Calculated properties

formula & symmetry & functional & formation energy [eV/atom] \\
\hline
LaScMo10 & I4/mmm & HSE06 & 0.23 \\
tetragonal HfTiN & P4/nmm & r2SCAN & -1.34 \\